Simulation summary

SrCaPt$_{2}$Ga [Imm2, #44] | DFT-PBEsol | V/N 22 Å³ per atom